Computed values

ZrN (space group Fm-3m), O trapped at a vacancy of N by r2SCAN+rVV10 on rescaled r2SCAN geometries (remark: not checked against measurements) → log10 of the vacancy concentration per host atom required to trap 50% of the O at 100 °C -56.3, log10 of the vacancy concentration per host atom required to trap 50% of the O at 400 °C -31.5, log10 of the vacancy concentration per host atom required to trap 50% of the O at 800 °C -20.0
rhenium (Re) (space group P6<sub>3</sub>/mmc), vacancy-trapped oxygen by DFT-r2SCAN (remark: not checked against measurements) → log10 of the vacancy concentration per host atom required to trap 50% of the O at 100 °C -29.1, log10 of the vacancy concentration per host atom required to trap 50% of the O at 400 °C -16.3, log10 of the vacancy concentration per host atom required to trap 50% of the O at 800 °C -10.4
niobium disilicide (NbSi<sub>2</sub>) (space group P6<sub>2</sub>22), oxygen trapped by the silicon vacancy by DFT-r2SCAN (remark: not checked against measurements) → log10 of the vacancy concentration per host atom required to trap 50% of the O at 100 °C -22.8, log10 of the vacancy concentration per host atom required to trap 50% of the O at 400 °C -12.9, log10 of the vacancy concentration per host atom required to trap 50% of the O at 800 °C -8.3